When a self-supporting film (orientation (100), thickness 2.25 nm) of HfN [Fm-3m, No. 225] (10 atomic layers, 300 K, current along [011]) is calculated with RPBE on rescaled r2SCAN geometries (remark: not checked against measurements), the ballistic conductance per width is 29.8 G₀/nm, the ballistic conductance per cross-sectional area is 1.01 ×10¹⁵ S/m², the ratio to the bulk's ballistic conductance per area is 0.895 and the ratio to the bulk's conductivity (at the same constant relaxation time) is 0.789.
We ran PBEsol + non-self-consistent spin-orbit coupling on rescaled r2SCAN geometries on a self-supporting film (orientation (100), thickness 0.89 nm) of TaC [Fm-3m, No. 225] (4 atomic layers, 300 K, current along [001]) (remark: not checked against measurements) and found that its ballistic conductance per width is 10.4 G₀/nm, its ballistic conductance per cross-sectional area is 0.906 ×10¹⁵ S/m², its ratio to the bulk's ballistic conductance per area is 0.956 and its ratio to the bulk's conductivity (at the same constant relaxation time) is 0.783.
We ran RPBE on rescaled r2SCAN geometries on a self-supporting film (orientation (101), thickness 1.12 nm) of Al2Cu [I4/mcm, No. 140] (18 atomic layers, both faces Al-terminated and cut 0.34 Å above the next Cu layer, with 4.3 N atoms/nm² adsorbed in an ordered layer on the top face, 300 K, current along [010]) (remark: not checked against measurements; partly reconstructed from the ideal cut) and found that its ballistic conductance per width is 6.83 G₀/nm, its ballistic conductance per cross-sectional area is 0.462 ×10¹⁵ S/m², its ratio to the bulk's ballistic conductance per area is 0.490 and its ratio to the bulk's conductivity (at the same constant relaxation time) is 0.247.
When a self-supporting film (orientation (111), thickness 3.95 nm) of Rh [Fm-3m, No. 225] (18 atomic layers, 300 K, current along [10-1]) is calculated with PBEsol + non-self-consistent spin-orbit coupling on rescaled r2SCAN geometries (remark: not checked against measurements; functionals differ widely on its moments), the ballistic conductance per width (Fermi level shifted by -0.2 eV) is 96.6 G₀/nm, the ballistic conductance per width (Fermi level shifted by -0.1 eV) is 93.9 G₀/nm, the ballistic conductance per width (Fermi level shifted by +0.1 eV) is 93.6 G₀/nm and the ballistic conductance per width (Fermi level shifted by +0.2 eV) is 94.4 G₀/nm.